Calculated properties

r2SCAN+rVV10 gives monoclinic silver metaborate in C2/c a gap slope with pressure of 4.2 meV/GPa, a theoretical gap slope with log volume of -0.33 eV, a theoretical least direct gap slope with log volume of -0.98 eV and a hydrostatic bulk modulus of 79.8 GPa. DFT-r2SCAN gives monoclinic ZnSn₂F₆ in P2₁/c a gap slope with pressure of -121 meV/GPa, a theoretical gap slope with log volume of 1.20 eV, a theoretical least direct gap slope with log volume of 0.13 eV and a hydrostatic bulk modulus of 9.9 GPa. DFT-r2SCAN predicts that monoclinic NaPr₂RuO₆ in P2₁/c (remark: 4f levels left out; 4f moments left out) has a gap slope with pressure of -11.1 meV/GPa, a theoretical gap slope with log volume of 1.37 eV, a theoretical least direct gap slope with log volume of 1.57 eV, a log moment slope with log volume of 0.10 and a hydrostatic bulk modulus of 123 GPa. DFT-r2SCAN gives orthorhombic Ca₃PdP₂ in Pnma a gap slope with pressure of 3.7 meV/GPa, a theoretical gap slope with log volume of -0.20 eV, a theoretical least direct gap slope with log volume of -0.20 eV and a hydrostatic bulk modulus of 55.4 GPa.